With r2SCAN+rVV10, we obtain for Mo3Cr (Immm, No. 71) (under biaxial strain of +2% in the (001) plane) a density of states within about 0.2 eV of the Fermi level of 0.633 states/eV per atom and a mean Fermi velocity of 6.239 10⁵ m/s.
With SevenNet-0 (machine-learned potential), we obtain for CaPdF5 (C2/c, No. 15) an energy of formation of -2.36 eV per atom.